Computed values

Na8(NO3)6(O2) (R-3)
functional: hybrid DFT (HSE06)
calculated lowest direct bandgap: 3.35 eV